Computed values

an adlayer of CN on Al/Cu-terminated θ-CuAl2(101), 1.41 nm² cell | rev-vdW-DF2 (remark: not checked against measurements) | mean formation energy per adsorbate (0.7 per nm², against CH4(g), NH3(g) and H2(g)): 2.38 eV